DFT results

Hf-site Zn near the a-HfO<sub>2</sub>/a-InGaZnO<sub>4</sub> interface, interface 2, depth 0.5 Å into a-HfO<sub>2</sub>, 8 oxygen neighbors by r²SCAN (remark: one site in one model; includes a wider rearrangement of the stack; involves a charge at which the stack's own anions bond to each other; not converged with the cell's size; the same calculation in HSE06 missed its lab check) → effective electron correlation energy, U_eff, of the defect in charge state +1 0.27 eV, effective electron correlation energy, U_eff, of the defect in charge state 0 0.13 eV
interstitial hydrogen near the interface of a HfO<sub>2</sub> layer on In-terminated InP(001), 6.2 Å into the InP from interface 2, the lower cation-terminated (001) face of InP against HfO2, bonded to 1 P at charge +1, bonded to 1 In at charge -1 by HISS (remark: one site in one model; its depth differs with its charge; the same calculation in HSE06 missed its lab check) → effective electron correlation energy, U_eff, of the defect in charge state 0 -0.84 eV
O_i near the SiO<sub>2</sub>/4H-SiC interface on the polar c-plane faces, 0.6 Å into the amorphous SiO2 from interface 2, the C face, (000-1), of 4H-SiC against SiO2, bonded to 1 C + 2 Si at charge +2, bonded to 2 Si at charge -2 by TASK (remark: one site in one model; its depth differs with its charge; the same calculation in HSE06 missed its lab check) → effective electron correlation energy, U_eff, of the defect in charge state +1 -1.60 eV
extra Ga atom at an interstitial site near the amorphous HfO<sub>2</sub>/amorphous InGaZn<sub>4</sub>O<sub>7</sub> interface, distance to interface 2 = 0.1 Å, in a-HfO<sub>2</sub>, CN(O) = 5 at q = +3, CN(O) = 5 at q = +1 by HSE (remark: one site in one model; this method missed its lab check) → effective electron correlation energy, U_eff, of the defect in charge state +2 -2.02 eV
a Si vacancy near the interface of SiO2 on relaxed Si0.5Ge0.5(001), 4.9 Å into the Si0.5Ge0.5 from interface 2, at a site bonded to 2 Ge + 2 Si by HSE (remark: one site in one model; a nearby site is lower; a lower state of another sort isn't counted; not converged with the cell's size; this method missed its lab check) → effective electron correlation energy, U_eff, of the defect in charge state 0 0.82 eV
interstitial H near the pseudomorphic In<sub>0.5</sub>Ga<sub>0.5</sub>P/GaAs(001) interface, 4.2 Å into GaAs from interface 1, bonded to 1 As + 1 Ga at charge +1 and to 1 Ga at charge -1 by HISS (remark: one site in one model; the same calculation in HSE06 missed its lab check) → effective electron correlation energy, U_eff, of the defect in charge state 0 -0.74 eV
extra O atom at an interstitial site near the amorphous Al<sub>2</sub>O<sub>3</sub>/amorphous In<sub>3</sub>GaZn<sub>2</sub>O<sub>8</sub> interface, site 2.8 Å into a-In<sub>3</sub>GaZn<sub>2</sub>O<sub>8</sub> as measured from interface 1, bonding partners 1 In + 1 O + 1 Zn and 1 Al + 2 In + 1 Zn in charge states +2 and -2, respectively by HISS (remark: one site in one model; not converged with the cell's size; the same calculation in HSE06 missed its lab check) → effective electron correlation energy, U_eff, of the defect in charge state +1 1.50 eV
near-interface H_i at the In<sub>0.5</sub>Ga<sub>0.5</sub>As(110)/Al<sub>2</sub>O<sub>3</sub> interface, 0.3 Å into the amorphous Al2O3 from interface 2, the lower (110) face of In0.5Ga0.5As against Al2O3, bonded to 1 As at charge +1, bonded to 1 As at charge -1 by r²SCAN (remark: one site in one model; includes a wider rearrangement of the stack; the same calculation in HSE06 missed its lab check) → effective electron correlation energy, U_eff, of the defect in charge state 0 0.37 eV
Ga vacancy near the pseudomorphic Al<sub>0.25</sub>Ga<sub>0.75</sub>N/GaN(0001) interface, depth 3.6 Å in GaN, interface 1 = Ga-polar (0001) GaN meeting Al<sub>0.25</sub>Ga<sub>0.75</sub>N, 4 N nearest neighbours by r²SCAN (remark: one site in one model; the same calculation in HSE06 missed its lab check) → effective electron correlation energy, U_eff, of the defect in charge state -1 0.39 eV, effective electron correlation energy, U_eff, of the defect in charge state -2 0.41 eV
O-site N near the a-Al<sub>2</sub>O<sub>3</sub>/a-InGa<sub>3</sub>Zn<sub>2</sub>O<sub>8</sub> interface, interface 1, depth 5.2 Å into a-Al<sub>2</sub>O<sub>3</sub>, 4 aluminum neighbors by HSE (remark: one site in one model; includes a wider rearrangement of the stack; not converged with the cell's size; this method missed its lab check) → effective electron correlation energy, U_eff, of the defect in charge state +4 -1.08 eV, effective electron correlation energy, U_eff, of the defect in charge state +3 0.82 eV, effective electron correlation energy, U_eff, of the defect in charge state +2 -0.21 eV, effective electron correlation energy, U_eff, of the defect in charge state +1 0.13 eV
near-interfacial V_O in an amorphous La<sub>2</sub>O<sub>3</sub>/SiO<sub>2</sub> bilayer, both layers amorphous, interface 1, depth 4.4 Å into a-SiO<sub>2</sub>, 2 silicon neighbors by HSE (remark: one site in one model; includes a wider rearrangement of the stack; not converged with the cell's size; an unsure charge correction; this method missed its lab check) → effective electron correlation energy, U_eff, of the defect in charge state +1 0.36 eV
Ga vacancy near the pseudomorphic Al<sub>0.5</sub>Ga<sub>0.5</sub>N/GaN(0001) interface, 3.5 Å inside Al<sub>0.5</sub>Ga<sub>0.5</sub>N, measured from interface 2 with the N-polar (000-1) face of GaN, bonded to 4 N by HSE (remark: one site in one model; a broken-symmetry spin state; this method missed its lab check) → effective electron correlation energy, U_eff, of the defect in charge state 0 0.71 eV
O_2Ge≡Si• near the interface of SiO<sub>2</sub> on Ge(001), 1.1 Å into the a-SiO<sub>2</sub> from interface 2 by HISS (remark: one site in one model; a nearby site is lower; a lower state of another sort isn't counted; the same calculation in HSE06 missed its lab check) → effective electron correlation energy, U_eff, of the defect in charge state 0 -0.03 eV
interstitial O near the interface of HfO<sub>2</sub>/SiO<sub>2</sub> on Si(001), 0.1 Å into the amorphous SiO2 from interface 2, the first interface of SiO2 with HfO2, bonded to 1 Hf + 1 O + 1 Si at charge 0, bonded to 1 Hf + 1 Si at charge -2 by r²SCAN (remark: one site in one model; the defect moves or rebonds away from this site; its depth differs with its charge; the same calculation in HSE06 missed its lab check) → effective electron correlation energy, U_eff, of the defect in charge state -1 -1.74 eV
amorphous In<sub>2</sub>O<sub>3</sub> containing an O_i defect, at a site where it rests at charge 0 as a peroxide ion, with O bonded to In at 2.20 Å, In at 2.49 Å, In at 2.58 Å, In at 2.65 Å, and O bonded to In at 2.21 Å, In at 2.27 Å, In at 2.31 Å by HSE06 (relaxed in HSE06) (remark: a learned potential made the glass; not checked against measurements, and a related check on crystals missed; one site in one model; a lower form of another sort isn't counted) → effective U parameter (correlation energy) -1.19 eV
near-interface H_i at the GaN(1-100)/Si<sub>3</sub>N<sub>4</sub> interface, 4.6 Å inside a-Si<sub>3</sub>N<sub>4</sub> from interface 2, coordinated by 1 N (q = +1) or 1 Si (q = -1) by HISS (remark: one site in one model; the same calculation in HSE06 missed its lab check) → effective electron correlation energy, U_eff, of the defect in charge state 0 -4.75 eV
an O vacancy near the interface of amorphous Al2O3 on bixbyite In2O3(001), 4.0 Å into the amorphous Al2O3 from interface 1, at a site bonded to 3 Al by HSE (remark: one site in one model; includes a wider rearrangement of the stack; not converged with the cell's size; a lower structure may be missing; this method missed its lab check) → effective electron correlation energy, U_eff, of the defect in charge state +1 -1.18 eV
dangling bond of Ge3≡Ge• type near the Ge(110)/GeO<sub>2</sub> interface, z = 0.7 Å into Ge, with z = 0 at interface 2 by HISS (remark: one site in one model; the same calculation in HSE06 failed its lab check on Si and SiC) → effective electron correlation energy, U_eff, of the defect in charge state 0 0.55 eV
W at the Hf site near the interface of a-HfO<sub>2</sub> on ML WS<sub>2</sub>, interface 1, depth 2.2 Å into a-HfO<sub>2</sub>, 7 oxygen neighbors by r2SCAN+rVV10 (remark: one site in one model; the defect moves or rebonds away from this site; not converged with the cell's size; its depth differs with its charge; the same calculation in HSE06 missed its lab check) → effective electron correlation energy, U_eff, of the defect in charge state +1 0.36 eV, effective electron correlation energy, U_eff, of the defect in charge state 0 -0.24 eV
interstitial H near the interface of Si3N4 on Si(111), 5.8 Å into the Si from interface 1, bonded to 2 Si at charge +1, bonded to 1 Si at charge -1 by r²SCAN (remark: one site in one model; the same calculation in HSE06 missed its lab check) → effective electron correlation energy, U_eff, of the defect in charge state 0 0.02 eV
V_Si near the interface of Al<sub>2</sub>O<sub>3</sub> on the 4H polytype of SiC, (0001) face, in 4H-SiC, 3.3 Å from interface 1 on the Si face (0001) facing Al<sub>2</sub>O<sub>3</sub>, bonded to 4 C by r²SCAN (remark: one site in one model; the defect moves or rebonds away from this site; the same calculation in HSE06 missed its lab check) → effective electron correlation energy, U_eff, of the defect in charge state +1 0.72 eV, effective electron correlation energy, U_eff, of the defect in charge state 0 -0.49 eV, effective electron correlation energy, U_eff, of the defect in charge state -1 0.64 eV
oxygen interstitial defect in a-In-Ga-O, In/Ga = 1/1, site whose relaxed q = 0 state is a peroxy group, bonds in Å: first O to Ga 1.90, In 2.18 and In 2.53, second O to In 2.13 and 2.43 by HISS (remark: a learned potential made the glass; not checked against measurements, and a related check on crystals missed; a single hole may be bound too weakly; one site in one model; a lower form of another sort isn't counted) → effective U parameter (correlation energy) -1.31 eV
oxygen interstitial (O_i) in the vicinity of the monolayer MoS<sub>2</sub>/a-HfO<sub>2</sub> interface, 0.2 Å into the monolayer MoS2 from interface 2, bonded to 1 Hf + 1 S at charge 0, bonded to 1 H + 2 Hf at charge -2 by TASK (remark: one site in one model; the defect moves or rebonds away from this site; its depth differs with its charge; the same calculation in HSE06 missed its lab check) → effective electron correlation energy, U_eff, of the defect in charge state -1 -0.29 eV
an Al vacancy near the interface of SiO2 on the polar faces of Al0.25Ga0.75N, 1.4 Å into the Al0.25Ga0.75N from interface 2, the N face, (000-1), of Al0.25Ga0.75N against SiO2, at a site bonded to 4 N by HSE (remark: one site in one model; this method missed its lab check) → effective electron correlation energy, U_eff, of the defect in charge state -2 0.88 eV
interstitial O in amorphous In-Ga-Zn-O with an In:Ga:Zn atomic ratio of 10:1:1, where at net charge 0 the defect is a peroxide dumbbell, its two O ends bound to In at 2.17/2.21 Å and 2.16/2.24 Å respectively by HISS (remark: a learned potential made the glass; not checked against measurements, and a related check on crystals missed; a single hole may be bound too weakly; one site in one model; includes a lasting rearrangement of the glass) → effective U parameter (correlation energy) -1.21 eV
near-interface Ge vacancy in pseudomorphic Ge on Si(001), depth 3.6 Å in Ge (interface 1), site coordinated by 4 Ge by HISS (remark: one site in one model; the same calculation in HSE06 missed its lab check) → effective electron correlation energy, U_eff, of the defect in charge state -1 0.27 eV
V_O near the interface of orthorhombic Hf<sub>0.5</sub>Zr<sub>0.5</sub>O<sub>2</sub> with its (100) face on amorphous Al<sub>2</sub>O<sub>3</sub>, 3.3 Å into orthorhombic Hf<sub>0.5</sub>Zr<sub>0.5</sub>O<sub>2</sub> from interface 1, site bonded to 1 Hf + 2 Zr by HISS (remark: one site in one model; the same calculation in HSE06 missed its lab check) → effective electron correlation energy, U_eff, of the defect in charge state +1 0.52 eV, effective electron correlation energy, U_eff, of the defect in charge state 0 1.01 eV, effective electron correlation energy, U_eff, of the defect in charge state -1 -0.05 eV
interstitial O near the interface of amorphous HfO2 on amorphous InGa3Zn2O8, 0.2 Å into the amorphous InGa3Zn2O8 from interface 1, bonded to 1 Hf + 1 O + 1 Zn at charge 0, bonded to 1 Hf + 1 In + 1 Zn at charge -2 by HISS (remark: one site in one model; includes a wider rearrangement of the stack; the defect moves or rebonds away from this site; not converged with the cell's size; its depth differs with its charge; the same calculation in HSE06 missed its lab check) → effective electron correlation energy, U_eff, of the defect in charge state -1 -0.13 eV
Ga vacancy near the pseudomorphic In<sub>0.5</sub>Ga<sub>0.5</sub>As/InP(001) interface, d = 2.3 Å from interface 1 into In<sub>0.5</sub>Ga<sub>0.5</sub>As, NN: 4 As by HSE (remark: one site in one model; the defect moves or rebonds away from this site; not converged with the cell's size; this method missed its lab check) → effective electron correlation energy, U_eff, of the defect in charge state +2 -0.71 eV, effective electron correlation energy, U_eff, of the defect in charge state +1 1.21 eV, effective electron correlation energy, U_eff, of the defect in charge state 0 0.06 eV, effective electron correlation energy, U_eff, of the defect in charge state -1 -0.54 eV, effective electron correlation energy, U_eff, of the defect in charge state -2 0.37 eV
V_Ga near the interface of SiO<sub>2</sub> on the polar faces of GaN, 1.2 Å into the GaN from interface 2 (N-face (000-1) GaN against SiO<sub>2</sub>), site bonded to 4 N by HSE (remark: one site in one model; the defect moves or rebonds away from this site; includes a wider rearrangement of the stack; not converged with the cell's size; this method missed its lab check) → effective electron correlation energy, U_eff, of the defect in charge state 0 1.06 eV, effective electron correlation energy, U_eff, of the defect in charge state -1 -0.85 eV
extra O atom at an interstitial site near the amorphous Al<sub>2</sub>O<sub>3</sub>/amorphous InGaZnO<sub>4</sub> interface, depth 6.0 Å in amorphous InGaZnO<sub>4</sub> measured from interface 2, 2 O bonds in the +2 charge state, 1 Ga + 3 In + 1 Zn bonds in the -2 charge state by HSE (remark: one site in one model; includes a wider rearrangement of the stack; the defect moves or rebonds away from this site; not converged with the cell's size; this method missed its lab check) → effective electron correlation energy, U_eff, of the defect in charge state +1 -0.31 eV, effective electron correlation energy, U_eff, of the defect in charge state -1 -1.02 eV
interstitial O in amorphous In-Ga-Zn-O with an In:Ga:Zn atomic ratio of 2:1:2, at a site where it rests at charge 0 as a peroxide ion, with O bonded to Zn at 2.10 Å, In at 2.20 Å, In at 2.23 Å, and O bonded to In at 2.30 Å, In at 2.41 Å, In at 2.44 Å by HSE06 (relaxed in HSE06) (remark: a learned potential made the glass; not checked against measurements, and a related check on crystals missed; one site in one model) → effective U parameter (correlation energy) -0.72 eV